Computed values

We ran PBEsol ΔSCF on r²SCAN+rVV10 geometries on a Cl atom (bonded to Zn of the surface; accepting 2 H bonds from S) of reacted HCl (split into Cl (on Zn) and H (on S)) on zinc-blende ZnS(110) with a monolayer of H2S (one per top-layer Zn) that is one-third dissociated to SH and H (adsorbed at an areal density of 0.82/nm²) (remark: its lab check passed, but had no case like this; the surface is metastable, as it has a lower form; other products may be lower) and found that its Cl 2p3/2 binding energy (referenced to the vacuum level of the adsorbate-free surface, calibrated to one measured line) is 202.91 eV.

When interstitial H in amorphous In-Sn-Zn oxide (In:Sn:Zn = 3:1:2) (145-atom sample no. 5) is calculated with HSE06 (relaxed in HSE06) (remark: a learned potential made the glass; the activation energy is too high, to judge by measurements on In-Ga-Zn oxides), the effective long-range hopping barrier with the deepest site as energy zero, charge +1 is 1.24 eV.

We ran PBEsol on rescaled r²SCAN geometries on F trapped at a vacancy of Ta in TaB2 (P6/mmm) (F next to 1 B, host B displaced off the lattice sites, including the vacancy's formation, F taken from HF with release of H2, removed Ta referred to the pure element) (remark: not checked against measurements; the real crystal is probably full of vacancies, unlike this ideal one) and found that its E_sol (no ZPE) is 3.13 eV and its solution energy including r2SCAN zero-point energy is 3.11 eV.

We ran optB88-vdW on rev-vdW-DF2 geometries on an ordered monolayer of the carboxylic acid C12H22O2 (R-COOH → RCOO* + ½ H2, R = undec-10-enyl) on bare Ir(111) (remark: this kind of calculation missed its lab check) and found that its SAM packing density with the lowest energy per adsorbate (3.93 vs 4.49 vs 5.24) is 4.49 molecules/nm².

We ran HISS + transition-state theory with a kT/h prefactor on a regular O atom near the interface of SiO2 on Si0.75Ge0.25(001) strained to Si (0.5 Å into the amorphous SiO2 from interface 1, total charge +1, reaction: H in a bond of the channel → H on the interface's O) (remark: one path at one site in one model; the reactants have a lower arrangement; not checked against measurements) and found that its common logarithm of the forward rate coefficient in s⁻¹, with zero-point correction, at 125 °C is -6.4 and its common logarithm of the forward rate coefficient in s⁻¹, with zero-point correction, at 400 °C is 1.7.

We ran HISS + transition-state theory with a kT/h prefactor on a regular Al–O bond near the Al2O3/GaN(0001) interface (1.1 Å into the amorphous Al2O3 from interface 2, the N face, (000-1), of GaN against Al2O3, total charge 0, reaction: among the atoms of Al-O + HF, a step that breaks Al-O and O-H and forms Al-O and O-H) (remark: one path at one site in one model; a more direct path may be much lower; not checked against measurements) and found that its common logarithm of the forward rate coefficient in s⁻¹, with zero-point correction, at 125 °C is -19.0, its common logarithm of the forward rate coefficient in s⁻¹, with zero-point correction, at 400 °C is -5.7, its log10 of the reverse-reaction rate per second with zero-point vibrational energy correction, 125 °C is -13.7 and its log10 of the reverse-reaction rate per second with zero-point vibrational energy correction, 400 °C is -2.6.

When a C atom (in a molecule with no bond to the surface; bonded to H, C and N; one of 2 alike) of intact adsorbed imidazole on amorphous SiO2 with 4.1 OH per nm² (coverage 0.69 per nm²) is calculated with HSE06 ΔSCF on r²SCAN+rVV10 geometries (remark: not checked against measurements; one small patch, and a learned potential made the glass; the surface is metastable, as it has a lower form), the core-level C 1s binding-energy shift (relative to C bonded to H, C and N in gaseous imidazole, a mean over 2 such atoms) is -0.29 eV.

When gaseous SiClI3 (name: chlorotriiodosilane) is calculated with binary-encounter-Bethe (BEB) theory on G0W0 levels//ωB97X-D3(BJ) (remark: not checked against measurements), the ⟨σ_ion v⟩ for Maxwellian electrons at kT_e = 2 eV is 9.8e-16 m³/s, the ⟨σ_ion v⟩ for Maxwellian electrons at kT_e = 3 eV is 7.5e-15 m³/s, the ⟨σ_ion v⟩ for Maxwellian electrons at kT_e = 5 eV is 4.4e-14 m³/s and the ⟨σ_ion v⟩ for Maxwellian electrons at kT_e = 10 eV is 2e-13 m³/s.